{"compound": "rhombohedral RbEuS₂", "space_group": "R3̄m", "method": "r2SCAN+rVV10", "interband ε2 averaged over 800–2500 nm": 2.3}
{"compound": "tetragonal CaNiGeSi₂", "space_group": "I4mm", "method": "r2SCAN", "interband ε2 averaged over 800–2500 nm": 38}
{"compound": "tetragonal Zr₂NbGa", "space_group": "P4/mmm", "method": "r2SCAN", "interband ε2 averaged over 800–2500 nm": 33}
{"compound": "tetragonal CaLa₂InC", "space_group": "P4/mmm", "method": "r2SCAN", "interband ε2 averaged over 800–2500 nm": 17}
{"compound": "tetragonal PtCuAg", "space_group": "I4mm", "method": "r2SCAN", "interband ε2 averaged over 800–2500 nm": 21}
{"compound": "tetragonal Sc₂ZrP₂", "space_group": "P4/mbm", "method": "r2SCAN", "interband ε2 averaged over 800–2500 nm": 25}
{"compound": "orthorhombic Pd₈Cu₂Se", "space_group": "Immm", "method": "r2SCAN", "interband ε2 averaged over 800–2500 nm": 52}
{"compound": "Ba2MgIn2", "space_group": "C2/m", "method": "r2SCAN", "interband ε2 averaged over 800–2500 nm": 24}
{"compound": "tetragonal Ni₅Pt₄Au", "space_group": "P4/mmm", "method": "r2SCAN", "interband ε2 averaged over 800–2500 nm": 46}
{"compound": "rhombohedral AlB", "space_group": "R3m", "method": "r2SCAN", "interband ε2 averaged over 800–2500 nm": 38}
{"compound": "hexagonal La₂Cu₆P₃", "space_group": "P6̄2m", "method": "r2SCAN", "interband ε2 averaged over 800–2500 nm": 19}
{"compound": "tetragonal MgIr₂Ga", "space_group": "P4/mmm", "method": "r2SCAN", "interband ε2 averaged over 800–2500 nm": 10}
{"compound": "tetragonal Ti₄AlGe₆Si", "space_group": "I4̄m2", "method": "r2SCAN", "interband ε2 averaged over 800–2500 nm": 34}
{"compound": "tetragonal MnFeIr₆", "space_group": "P4/mmm", "method": "r2SCAN", "interband ε2 averaged over 800–2500 nm": 84}
{"compound": "orthorhombic V₂Mn", "space_group": "Cmcm", "method": "r2SCAN", "interband ε2 averaged over 800–2500 nm": 40}
{"compound": "tetragonal La₂Cu₄ZnSi₃", "space_group": "P4̄m2", "method": "r2SCAN", "interband ε2 averaged over 800–2500 nm": 29}